| Crystal | Space group | Case | Method | Remark | Result |
|---|---|---|---|---|---|
| Cd2Hg3ZnTe6 | P3m1 | P3m1 order with 30% unlike pairs | rSCAN | doubtful: it includes the strain energy of another functional's geometry | E − E(P3m1 order, 20% unlike pairs) 0.487 meV per atom |
| ZnCdS2 | P3m1, #156 | P3m1 order with 38% unlike pairs | PET-MAD-S 1.6 (machine-learned potential) | - | heat of formation -0.89 eV atom⁻¹ |
| NbTiO4 | Pmn21, #31 | +1.2% biaxial strain in the (100) plane | DFT-PBEsol | - | average volume per atom 11.2 A^3/atom |
| TaWCrC | P-6m2 | - | WC | doubtful: it includes the strain energy of another functional's geometry | E − E(P-3m1 order, 0% unlike pairs) -1.850 meV per atom |
| NbPI | P-6m2 | - | DFT-PBEsol | - | D(E) averaged from about 0.4 eV below to about 0.4 eV above EF 0.559 states/eV per atom |
| W2TiHfSi4 | Pm, #6 | - | DFT-PBE | - | average volume per atom 15.3 A^3/atom |
| Ta2LaLiO7 | I-4m2, #119 | - | AM05 | doubtful: it includes the strain energy of another functional's geometry | heat of formation -3.09 eV atom⁻¹ |
| HfTeO4 | Cmmm, #65 | - | SevenNet-l3i5 (machine-learned potential) | - | frequency of the lowest Γ-point optical mode (negative values denote imaginary frequencies) -296.1 cm-1 |
| CaPbSn2O6 | Pmm2 | - | PBE+D3(BJ) | doubtful | directionally averaged hole effective mass (harmonic mean) 2.026 m0 |
| AlCoFe2 | P4/mmm, #123 | +4.5% shear strain between [110] and [001] | PW91 | - | total magnetic moment per atom 1.37 Bohr magnetons per atom |
| CdS | P63/mmc, #194 | - | DFT-r2SCAN | - | relative energy vs. the wurtzite polymorph 132.4 meV per atom |
| HfSe2 | - | 2D sheet, +2.4% uniaxial strain in its plane, at right angles to a shortest lattice vector, other dimensions held | HSE06@PBE | - | E_vac − E_CBM 4.56 eV |
| AlAuN2 | R3m, #160 | - | PET-MAD-S 1.6 (machine-learned potential) | - | average volume per atom 12.5 A^3/atom |
| Ga2In2P3As | Cm, #8 | - | DFT-PBE | - | computed electronic band gap 0.31 eV |
| MnNb | R-3m, #166 | +4.5% shear strain between [1-100] and [0001] | DFT (LDA) | - | D(E) averaged from about 0.2 eV below to about 0.2 eV above EF 0.944 states/eV per atom; mean magnitude of the group velocity on the Fermi surface 4.761 10⁵ m/s; strain energy per atom 1.362 meV per atom; τ 0.693 GPa |
| ZnCaSeTe | R3m, #160 | at 3 GPa | DFT-PBE | - | average volume per atom 24.2 A^3/atom |
| InSc6N7 | R-3m, #166 | +4.5% biaxial strain in the (0001) plane | PET-MAD-S 1.6 (machine-learned potential) | - | average volume per atom 12.3 A^3/atom |
| InSc4YN6 | Cm, #8 | - | DFT-PBEsol | - | min. Sc–1NN distance 2.176 angstrom; distance from scandium to the furthest atom in its first coordination sphere 2.337 angstrom |
| GeSiO4 | F-43m | - | DFT-PBEsol | - | total (electronic + ionic) dielectric constant 4.3 |
| Pt7Cr6Y4 | R-3m, #166 | - | DFT-PBE | - | lattice parameter a 12.02 angstrom; length of lattice vector c 7.399 angstrom |
| ZrHf3O8 | Amm2, #38 | +3% uniaxial strain along [001] | DFT (LDA) | - | computed electronic band gap 4.37 eV |
| In5P2As3 | R3m, #160 | - | DFT-PBEsol | - | lattice parameter a 4.244 angstrom; length of lattice vector c 51.98 angstrom; ρ 5.288 g/cm³; ⟨dNN⟩ 2.585 angstrom |
| Ti3NiCu2S8 | R-3m, #166 | +0.8% biaxial strain in the (0001) plane | CHGNet 0.3.0 (machine-learned potential) | - | average volume per atom 17.6 A^3/atom |
| LaAgOSe | P3m1 | - | MACE-MPA-0 (machine-learned potential) | doubtful | average volume per atom 24.0 A^3/atom |